Calculated properties

We ran PET-OMAD-S+D3(BJ) (machine-learned potential) on tetragonal Al2SSe2 in I41md, #109 and found that its bulk modulus is 30 GPa.

When tetragonal B2Mo3 in P4/mbm, #127 is calculated with GGA-PBEsol, the density of states within about 0.2 eV of the Fermi level is 0.486 states/eV per atom.